Computed values

third intermediate in the aqueous cleavage of the Si-N bond of Si(NH2)2-NH in the ring Si(NH2)2NH(SiH2NH)3 (a cluster model of silicon nitride) by HF, 3 further explicit waters, etchant at 1 mol/L, associative path; at this point: adduct / ωB97M-V/SMD//B3LYP-D4 / Wiberg index of the scissile Si–N bond to the leaving group: 0.36 / IAO charge on the central Si atom: 1.77 e / q_IAO(leaving N): -0.96 e / Wiberg index of the Si–F bond just formed: 0.48
the first intermediate in the aqueous cleavage of the Si-N bond of Si(OSiH3)2(OH)-NHSiH3 (a cluster model of silicon oxynitride) by F⁻, 3 further explicit waters, etchant at 1 mol/L, associative path; at this point: adduct / ωB97M-V/SMD//B3LYP-D4 / Wiberg index of the scissile Si–N bond to the leaving group: 0.76 / IAO charge on the central Si atom: 1.84 e / q_IAO(leaving N): -1.18 e / Wiberg index of the Si–F bond just formed: 0.44
the third intermediate in the aqueous cleavage of the Si-N bond of Si(OH)3-NH2 (a cluster model of silicon nitride) by OH⁻ with N(CH3)4⁺, 3 further explicit waters, etchant at 1 mol/L, its parts already together, associative path; at this point: adduct / ωB97M-V/SMD//B3LYP-D4 / Wiberg index of the scissile Si–N bond to the leaving group: 0.35 / IAO charge on the central Si atom: 1.82 e / q_IAO(leaving N): -0.76 e
third intermediate in the aqueous cleavage of the Si-N bond of Si(SiH3)(NH2)2-NHSiH3 (a cluster model of silicon-rich nitride) by acid hydrolysis with H3O⁺, 3 further explicit waters, etchant at 1 mol/L, associative path; at this point: adduct / ωB97M-V/SMD//B3LYP-D4 / Wiberg index of the scissile Si–N bond to the leaving group: 0.40 / IAO charge on the central Si atom: 1.38 e / q_IAO(leaving N): -0.93 e / Wiberg index of the Si–O bond just formed: 0.74
second TS of H3PO4-promoted hydrolytic Si–N bond scission in aqueous Si(CH3)(NH2)2-NHSiH3 (a molecular model of SiCN), 3 further explicit waters, etchant at 1 mol/L, associative path; at this point: 2 H transfers / ωB97M-V/SMD//B3LYP-D4 / Wiberg index of the scissile Si–N bond to the leaving group: 0.78 / IAO charge on the central Si atom: 1.65 e / q_IAO(leaving N): -1.15 e
fifth transition state in the aqueous cleavage of the Si-N bond of Si(NH2)2F-N(SiH3)2 (a cluster model of silicon nitride) by water, 3 further explicit waters, in pure water, associative path; at this point: H transfer / ωB97M-V/SMD//B3LYP-D4 / Wiberg index of the scissile Si–N bond to the leaving group: 0.48 / IAO charge on the central Si atom: 1.79 e / q_IAO(leaving N): -1.16 e
the third intermediate in the aqueous cleavage of the Si-N bond of Si(NH2)(OH)2-N(SiH3)2 (a cluster model of silicon nitride) by HF2⁻, 3 further explicit waters, etchant at 1 mol/L, associative path; at this point: adduct / ωB97M-V/SMD//B3LYP-D4 / Wiberg index of the scissile Si–N bond to the leaving group: 0.38 / IAO charge on the central Si atom: 1.86 e / q_IAO(leaving N): -1.14 e
the first transition state in the aqueous cleavage of the Si-N bond of Si(NH2)2(OH)-NHSiH3 (a cluster model of silicon nitride) by acid hydrolysis with H3O⁺, no further explicit waters, etchant at 1 mol/L, associative path; at this point: Si-O forms and H transfer / ωB97M-V/SMD//B3LYP-D4 / Wiberg index of the scissile Si–N bond to the leaving group: 0.83 / IAO charge on the central Si atom: 1.81 e / q_IAO(leaving N): -1.18 e / WBI of the forming Si–O bond: 0.37
second intermediate in the aqueous cleavage of the Si-N bond of Si(OH)2-NH in the ring Si(OH)2NH(SiH2NH)2 (a cluster model of silicon nitride) by HF with H3O⁺, 3 further explicit waters, etchant at 1 mol/L, its parts already together, associative path; at this point: adduct / ωB97M-V/SMD//B3LYP-D4 / Wiberg index of the scissile Si–N bond to the leaving group: 0.42 / IAO charge on the central Si atom: 1.88 e / q_IAO(leaving N): -0.95 e / Wiberg index of the Si–F bond just formed: 0.53
second intermediate in the aqueous cleavage of the Si-N bond of Si(OH)3-N(CH3)2 (a cluster model of SiCN) by water (helped by H3PO4), 3 further explicit waters, etchant at 1 mol/L, associative path; at this point: adduct / ωB97M-V/SMD//B3LYP-D4 / Wiberg index of the scissile Si–N bond to the leaving group: 0.40 / IAO charge on the central Si atom: 1.85 e / q_IAO(leaving N): -0.47 e
second transition state in the aqueous cleavage of the Si-N bond of Si(NH2)2(OH)-NHSiH3 (a cluster model of silicon nitride) by OH⁻ with N(CH3)4⁺, 3 further explicit waters, etchant at 1 mol/L, its parts already together, associative path; at this point: H transfer / ωB97M-V/SMD//B3LYP-D4 / Wiberg index of the scissile Si–N bond to the leaving group: 0.46 / IAO charge on the central Si atom: 1.73 e / q_IAO(leaving N): -1.03 e
the second transition state in the aqueous cleavage of the Si-N bond of Si(NH2)(OH)2-N(SiH3)2 (a cluster model of silicon nitride) by HF2⁻, 3 further explicit waters, etchant at 1 mol/L, associative path; at this point: Si-F forms / ωB97M-V/SMD//B3LYP-D4 / Wiberg index of the scissile Si–N bond to the leaving group: 0.64 / IAO charge on the central Si atom: 1.84 e / q_IAO(leaving N): -1.34 e / WBI of the forming Si–F bond: 0.13
the first transition state in the aqueous cleavage of the Si-N bond of Si(NH2)2F-NHSiH3 (a cluster model of silicon nitride) by H3PO4, no further explicit waters, etchant at 1 mol/L, associative path; at this point: Si-O forms / ωB97M-V/SMD//B3LYP-D4 / Wiberg index of the scissile Si–N bond to the leaving group: 0.84 / IAO charge on the central Si atom: 1.89 e / q_IAO(leaving N): -1.20 e / WBI of the forming Si–O bond: 0.06
third intermediate in the aqueous cleavage of the Si-N bond of Si(NH2)3-NHSiF3 (a cluster model of silicon nitride) by HF with H3O⁺, 3 further explicit waters, etchant at 1 mol/L, its parts already together, associative path; at this point: adduct / ωB97M-V/SMD//B3LYP-D4 / Wiberg index of the scissile Si–N bond to the leaving group: 0.75 / IAO charge on the central Si atom: 1.79 e / q_IAO(leaving N): -1.21 e / Wiberg index of the Si–O bond just formed: 0.78
the intermediate in the aqueous cleavage of the Si-N bond of Si(NHSiH3)2(OH)-NHSiH3 (a cluster model of silicon nitride) by F⁻ with NH4⁺, 3 further explicit waters, etchant at 1 mol/L, its parts already together, associative path; at this point: adduct / ωB97M-V/SMD//B3LYP-D4 / Wiberg index of the scissile Si–N bond to the leaving group: 0.41 / IAO charge on the central Si atom: 1.78 e / q_IAO(leaving N): -0.95 e / Wiberg index of the Si–F bond just formed: 0.45
the second intermediate in the aqueous cleavage of the Si-N bond of Si(NH2)3-NHBH2 (a cluster model of SiBN) by acid hydrolysis with H3O⁺, 3 further explicit waters, etchant at 1 mol/L, associative path; at this point: adduct / ωB97M-V/SMD//B3LYP-D4 / Wiberg index of the scissile Si–N bond to the leaving group: 0.67 / IAO charge on the central Si atom: 1.76 e / q_IAO(leaving N): -0.95 e / Wiberg index of the Si–O bond just formed: 0.77
the first transition state in the aqueous cleavage of the Si-N bond of Si(OH)2-NH in the ring Si(OH)2NH(SiH2NH)2 (a cluster model of silicon nitride) by F⁻, 3 further explicit waters, etchant at 1 mol/L, associative path; at this point: Si-F forms / ωB97M-V/SMD//B3LYP-D4 / Wiberg index of the scissile Si–N bond to the leaving group: 0.70 / IAO charge on the central Si atom: 1.81 e / q_IAO(leaving N): -1.18 e / WBI of the forming Si–F bond: 0.22
the sixth transition state in the aqueous cleavage of the Si-N bond of Si(NH2)2F-NHSiH3 (a cluster model of silicon nitride) by water, 6 further explicit waters, in pure water, associative path; at this point: Si-N breaks / ωB97M-V/SMD//B3LYP-D4 / Wiberg index of the scissile Si–N bond to the leaving group: 0.09 / IAO charge on the central Si atom: 1.85 e / q_IAO(leaving N): -1.00 e
transition state in the aqueous cleavage of the Si-N bond of Si(OH)-NH at a corner of the cage Si4(NH)6, whose other corners bear H (a cluster model of silicon nitride) by water, 3 further explicit waters, in pure water, direct path with no adduct; at this point: Si-O forms and Si-N breaks / ωB97M-V/SMD//B3LYP-D4 / Wiberg index of the scissile Si–N bond to the leaving group: 0.28 / IAO charge on the central Si atom: 1.73 e / q_IAO(leaving N): -0.97 e / WBI of the forming Si–O bond: 0.36
third transition state in the aqueous cleavage of the Si-N bond of Si(OH)3-NH2 (a cluster model of silicon nitride) by water, 6 further explicit waters, in pure water, associative path; at this point: 2 H transfers / ωB97M-V/SMD//B3LYP-D4 / Wiberg index of the scissile Si–N bond to the leaving group: 0.44 / IAO charge on the central Si atom: 1.86 e / q_IAO(leaving N): -0.76 e
second intermediate in the aqueous cleavage of the Si-N bond of Si(NH2)3-N(SiH3)2 (a cluster model of silicon nitride) by water (helped by NH4⁺), 3 further explicit waters, etchant at 1 mol/L, associative path; at this point: adduct / ωB97M-V/SMD//B3LYP-D4 / Wiberg index of the scissile Si–N bond to the leaving group: 0.67 / IAO charge on the central Si atom: 1.73 e / q_IAO(leaving N): -1.34 e / Wiberg index of the Si–O bond just formed: 0.76
first intermediate in the aqueous cleavage of the Si-N bond of Si(OSi(OH)3)(OH)2-NHSiH3 (a cluster model of nitride with silica on it) by F⁻, 3 further explicit waters, etchant at 1 mol/L, associative path; at this point: adduct / ωB97M-V/SMD//B3LYP-D4 / Wiberg index of the scissile Si–N bond to the leaving group: 0.75 / IAO charge on the central Si atom: 1.86 e / q_IAO(leaving N): -1.19 e / Wiberg index of the Si–F bond just formed: 0.43
Si(NHSiH3)3-NH2 cluster model of silicon nitride at the third transition state of H2SO4-mediated Si–N bond hydrolysis in water, 3 further explicit waters, etchant at 1 mol/L, its parts already together, associative path; at this point: H transfer / ωB97M-V/SMD//B3LYP-D4 / Wiberg index of the scissile Si–N bond to the leaving group: 0.43 / IAO charge on the central Si atom: 1.71 e / q_IAO(leaving N): -0.76 e
second intermediate minimum on the reaction profile for Si–N scission by HF2⁻ in the water-solvated silicon nitride model cluster Si(NHSiH3)2F-NHSiH3, 3 further explicit waters, etchant at 1 mol/L, associative path; at this point: adduct / ωB97M-V/SMD//B3LYP-D4 / Wiberg index of the scissile Si–N bond to the leaving group: 0.52 / IAO charge on the central Si atom: 1.83 e / q_IAO(leaving N): -0.95 e
transition state 2 of the Si(OH)3-NH2 + OH⁻ reaction in water (Si-N cleavage, silicon nitride cluster model), 4 further explicit waters, etchant at 1 mol/L, associative path; at this point: H transfer / ωB97M-V/SMD//B3LYP-D4 / Wiberg index of the scissile Si–N bond to the leaving group: 0.54 / IAO charge on the central Si atom: 1.83 e / q_IAO(leaving N): -0.89 e
first transition state in the aqueous cleavage of the Si-N bond of Si(NH2)2F-NHSiH3 (a cluster model of silicon nitride) by acid hydrolysis with H3O⁺, no further explicit waters, etchant at 1 mol/L, associative path; at this point: Si-O forms and H transfer / ωB97M-V/SMD//B3LYP-D4 / Wiberg index of the scissile Si–N bond to the leaving group: 0.86 / IAO charge on the central Si atom: 1.87 e / q_IAO(leaving N): -1.18 e / WBI of the forming Si–O bond: 0.41
second intermediate in the aqueous cleavage of the Si-N bond of Si(NHSiH3)F2-NHSiH3 (a cluster model of silicon nitride) by F⁻, 3 further explicit waters, etchant at 1 mol/L, associative path; at this point: adduct / ωB97M-V/SMD//B3LYP-D4 / Wiberg index of the scissile Si–N bond to the leaving group: 0.44 / IAO charge on the central Si atom: 1.89 e / q_IAO(leaving N): -0.96 e / Wiberg index of the Si–O bond just formed: 0.68
the third intermediate in the aqueous cleavage of the Si-N bond of Si(NHSiH3)2F-NHSiH3 (a cluster model of silicon nitride) by NH3, 3 further explicit waters, etchant at 1 mol/L, associative path; at this point: adduct / ωB97M-V/SMD//B3LYP-D4 / Wiberg index of the scissile Si–N bond to the leaving group: 0.40 / IAO charge on the central Si atom: 1.74 e / q_IAO(leaving N): -0.92 e / Wiberg index of the Si–O bond just formed: 0.54
the third intermediate in the aqueous cleavage of the Si-N bond of SiH2(NH2)-NHSiH3 (a cluster model of hydrogen-rich nitride or polysilazane) by HF with H3O⁺, 3 further explicit waters, etchant at 1 mol/L, its parts already together, associative path; at this point: adduct / ωB97M-V/SMD//B3LYP-D4 / Wiberg index of the scissile Si–N bond to the leaving group: 0.39 / IAO charge on the central Si atom: 1.32 e / q_IAO(leaving N): -0.94 e
third intermediate in the aqueous cleavage of the Si-N bond of Si(OH)3-N(SiH3)2 (a cluster model of silicon nitride) by HF with H3PO4, 3 further explicit waters, etchant at 1 mol/L, its parts already together, associative path; at this point: adduct / ωB97M-V/SMD//B3LYP-D4 / Wiberg index of the scissile Si–N bond to the leaving group: 0.43 / IAO charge on the central Si atom: 1.91 e / q_IAO(leaving N): -1.09 e / Wiberg index of the Si–F bond just formed: 0.59
second saddle point on the path by which HF and H3O⁺ together cleave the Si–N bond of the SiCN model compound Si(CH3)(NH2)2-NHSiH3 in water, 3 further explicit waters, etchant at 1 mol/L, its parts already together, associative path; at this point: 2 H transfers / ωB97M-V/SMD//B3LYP-D4 / Wiberg index of the scissile Si–N bond to the leaving group: 0.74 / IAO charge on the central Si atom: 1.70 e / q_IAO(leaving N): -1.15 e
second intermediate in the aqueous cleavage of the Si-N bond of Si(NH2)2F-NHSiH3 (a cluster model of silicon nitride) by HF with acetic acid, 3 further explicit waters, etchant at 1 mol/L, its parts already together, associative path; at this point: adduct / ωB97M-V/SMD//B3LYP-D4 / Wiberg index of the scissile Si–N bond to the leaving group: 0.82 / IAO charge on the central Si atom: 1.90 e / q_IAO(leaving N): -1.18 e